Computed values

r2SCAN run on Sn15Pt16WMg32 (Fmm2) finished: formation energy from the elements = -0.55 eV per atom